DFT results

Compound, System, Method, Remark, "Reaction energy with the products still adsorbed, referenced to the separated reactants [eV]"
bare Ru(0001) slab, "reaction AlMe2(OiPr) → AlMe(OiPr)* + Me* (AlMe2(OiPr) = isopropoxodimethylaluminium) at a full inhibitor layer of aniline (bound by aniline → C6H6N* + ½ H2; 1.9 per nm²), less one molecule per cell,, 1.57 nm² of surface per supercell", rev-vdW-DF2//r2SCAN+rVV10, not checked against measurements, -2.22